Calculated properties

4H-SiC (P63mc), Ti on Si's site next to interstitial O, 4H polytype, charge +1, spin 1/2, on the quasi-cubic site of Si, about Cs symmetry, nucleus: C with 3 Si at 1.86 to 1.89 Å and 1 Ti at 2.01 Å, 3.03 Å from the atom with the most spin; DD-PBE0 on HSE06 geometries; ¹³C isotropic hyperfine parameter a_iso 2.16 MHz; dipolar ¹³C hyperfine coupling constant T (A∥ = a_iso + 2T) 4.43 MHz; atomic spin population (Voronoi partitioning) 0.033 electrons
C (Fd-3m), O on C's site next to Sn on C's site, charge +1, spin 1/2, about Cs symmetry, nucleus: C with 4 C at 1.49 to 1.55 Å, 1.49 Å from the atom with the most spin, mean of 2 alike; DD-PBE0 on HSE06 geometries; ¹³C isotropic hyperfine parameter a_iso -22.3 MHz; dipolar ¹³C hyperfine coupling constant T (A∥ = a_iso + 2T) 2.01 MHz; atomic spin population (Voronoi partitioning) 0.006 electrons